| Formula | System | Method | Remark | Result |
|---|---|---|---|---|
| p(2×2)-O on Ru(0001) at a quarter monolayer in hcp hollows | band of the skeletal bend at N bonded to two C and Ti (mixed with the skeletal bend at Ti bonded to three N, two O and three Ru; 2 modes per cell) at the reacting site after the step Ti(NMe2)4 → Ti(NMe2)3* + NMe2*, 1.0 nm² cell | rev-vdW-DF2 | not checked against measurements; the product may have lower forms | infrared intensity (per cell, field normal to the surface) 0.4 km/mol |
| β-Si₃N₄(101̄0) with surface densities of 4.5 nm⁻² for NH₂ and 4.5 nm⁻² for NH | band of the scissor of NH2 bonded to Si (mixed with the scissor of NH2 bonded to Hf and Si; the higher in wavenumber of 2 such; one mode per cell) at the reacting site after the step N-H* + Hf(NMe2)4 → N-Hf(NMe2)3* + HNMe2, 1.3 nm² cell | PBEsol | not checked against measurements; the product may have lower forms; rough, from few k-points | infrared intensity (per cell, summed over both in-plane directions) 14 km/mol |
| α-cristobalite SiO₂(101) slab bearing 4.9 single silanols (≡Si-OH) per square nanometer of surface | band of the O-H stretch of hydrogen-bonded OH bonded to Si (one mode per cell) at the reacting site before the step O-HfCl3* + MeNH2 → O-HfCl2(NHMe)* + HCl (earlier: HfCl4 binds at O-H and loses Cl as HCl), 1.6 nm² cell | r2SCAN+rVV10 | not checked against measurements | infrared intensity (per cell, field normal to the surface) 110 km/mol |
| a-InGaZnO₄ surface at a coverage of 6.9 OH/nm² | band of the O-H stretch of hydrogen-bonded OH bonded to Al and In (one mode per cell) at the reacting site before the step O-H* + O-AlCl2* → (O)2AlCl* + HCl (earlier: AlCl3 monomer binds at O-H and loses Cl as HCl), 1.2 nm² cell | r2SCAN+rVV10 | not checked against measurements; one small patch, and a learned potential made the glass; other bonds also changed, which the equation doesn't show | infrared intensity (per cell, field normal to the surface) 210 km/mol |